First-principles data

Compound	Space group	Method	Result
Hf4AuZnN2	P-6m2	r²SCAN	D(EF) with spin-orbit interaction 0.41 per eV per atom
Sc2Fe5SnB2	P4/mbm	r²SCAN	D(EF) with spin-orbit interaction 0.65 per eV per atom
RaN2	C2/c	r²SCAN	D(EF) with spin-orbit interaction 0.16 per eV per atom
Au7Al3	P6_3mc	r²SCAN	D(EF) with spin-orbit interaction 0.31 per eV per atom
Ca3CuGa3Sn2	P-62m	r²SCAN	D(EF) with spin-orbit interaction 0.23 per eV per atom
NiRh2Pt9	P4/mmm	r²SCAN	D(EF) with spin-orbit interaction 1.36 per eV per atom; cohesion energy calculated with SO coupling 5.15 eV/atom
CuAuSb3	P-6c2	r²SCAN	D(EF) with spin-orbit interaction 0.41 per eV per atom
PtAg2Au	C2/m	r²SCAN	D(EF) with spin-orbit interaction 0.38 per eV per atom
L12 Ni3Pt	-	r²SCAN	D(EF) with spin-orbit interaction 1.29 per eV per atom; cohesion energy calculated with SO coupling 4.80 eV/atom
MgPtAg	C2/m	r²SCAN	D(EF) with spin-orbit interaction 0.29 per eV per atom
Cu2AgAu2Ga2	C2/m	r²SCAN	D(EF) with spin-orbit interaction 0.25 per eV per atom
LaNiAu2	Cmcm	r²SCAN	D(EF) with spin-orbit interaction 0.54 per eV per atom
Ni2PdPt8	C2/m	r²SCAN	D(EF) with spin-orbit interaction 1.03 per eV per atom
Sr2Au3ZnIn4	P-4m2	r²SCAN	D(EF) with spin-orbit interaction 0.44 per eV per atom
ThPdP2	I-4m2	r²SCAN	D(EF) with spin-orbit interaction 0.27 per eV per atom
Ba2AuGa3Al4	P-4m2	r²SCAN	D(EF) with spin-orbit interaction 0.38 per eV per atom
La2Rh3AuAs4	P-4m2	r²SCAN	D(EF) with spin-orbit interaction 0.48 per eV per atom
ScZr3Pt2	Pmc2_1	r²SCAN	D(EF) with spin-orbit interaction 0.50 per eV per atom; cohesion energy calculated with SO coupling 6.09 eV/atom
CaNiPt	Imma	r²SCAN	D(EF) with spin-orbit interaction 0.89 per eV per atom; cohesion energy calculated with SO coupling 4.58 eV/atom
VPd5Au2	Pbam	r²SCAN	D(EF) with spin-orbit interaction 0.57 per eV per atom
Ca2Pt2Ge3	Cmcm	r²SCAN	D(EF) with spin-orbit interaction 0.27 per eV per atom
BaAuZn2Al	I4mm	r²SCAN	D(EF) with spin-orbit interaction 0.53 per eV per atom
RhPt12Ga3	P4/mmm	r²SCAN	D(EF) with spin-orbit interaction 0.82 per eV per atom
TaFe2Pt	I-4m2	r²SCAN	D(EF) with spin-orbit interaction 0.64 per eV per atom; cohesion energy calculated with SO coupling 5.76 eV/atom